Simulation summary

Calculations on ZrGeSi2O8 (Imm2) with GGA-PBEsol yield a directionally averaged hole effective mass (harmonic mean) of 1.592 m0. Calculations on potassium sodium selenide (K5NaSe3) (P-62m) with r²SCAN yield a directionally averaged hole effective mass (harmonic mean) of 1.552 m0.